1. triclinic In2AlGaSe4 in P1, -1.6% biaxial strain in the (001) plane: PET-MAD-S 1.6 (machine-learned potential) energy relative to the unstrained structure 2.378 meV/atom, avg. in-plane stress (+ = tension) -0.875 GPa
2. triclinic CdAlGaSe3Te in P1, +3% biaxial strain in the (100) plane: r²SCAN+SOC energy relative to the unstrained structure 10.34 meV/atom, avg. in-plane stress (+ = tension) 1.916 GPa